Crystal & Symmetry & System & Method & Li-P bond length (4 nearest P atoms) [Å] & Force constant k of the Li–P stretch (4 nearest P atoms) [eV/Å²] \\
\hline
zinc-blende InP & F-43m & Li on In's site, charge -2 & GGA-PBEsol & 2.43 & 2.6 \\